Calculations on an O atom (bonded to 3 In and 1 Ga; 3.19 Å from the defect) at interstitial H (charge -1; as H on metal; nearest metals Ga at 1.7 Å, In at 2.0 Å, In at 2.4 Å, In at 3.2 Å and Ga at 3.4 Å) in low-density a-InGaZnO₄ (ρ = 4.75 g/cm³) with r2SCAN (remark: not checked against measurements; a learned potential made the glass; usually not the lowest form at this charge; without the cell's charged background, about 0.2 eV higher per unit of positive charge; with the core hole its sign may differ) yield an initial-state oxygen 1s core-electron binding energy minus its mean value in the film without defects of 0.25 eV and an O 1s binding energy shift in the initial-state approximation, relative to the same atom without the defect of -0.08 eV.